Calculated properties

Formula  Symmetry  Theory  Elastic constant C44 [GPa]  Poisson's ratio (Hill average)  Longitudinal speed of sound in a polycrystal [km/s]  Transverse speed of sound in a polycrystal [km/s]  Elastic Debye temperature [K]
CaNi3B  P4mm  SevenNet-l3i5 (machine-learned potential)  24.80  0.387  5.683  2.438  352.4
V5WC3  P3m1  MACE-MPA-0 (machine-learned potential)  68.80  0.337  6.920  3.432  512.7